DFT results

Calculations on the C_Si-C_Si associate in beta-Si3N4 [P63/m] (charge -4, C1 but nearly Cs symmetry, local vibrational mode: the 5th highest of 5 found about its light atoms, in a phonon gap) with r2SCAN (remark: the structure may be metastable in r2SCAN; further local modes may be missing; may lie within the host's longitudinal optical band) yield a share of the mode's kinetic energy (on an N 1.43 Å from the defect's C, the higher in share of 2 such) of 0.21, a share of the mode's kinetic energy (on an N 1.43 Å from the defect's C, the lower in share of 2 such) of 0.17, a share of the mode's kinetic energy (on the defect's C nearest to N) of 0.11, a share of the mode's kinetic energy (on the defect's C nearest to C) of 0.10, a share of the mode's kinetic energy (on a nearby Si, the highest in share of 3 such) of 0.09 and a share of the mode's kinetic energy (on a nearby Si, the 2nd highest in share of 3 such) of 0.08.